[DFT-r2SCAN] Zr8CN (space group Fm-3m): volume = 19.4 Å³ per atom
[DFT-PBEsol] ordered NaBr0.5Cl0.5 (space group #65): volume = 33.5 Å³ per atom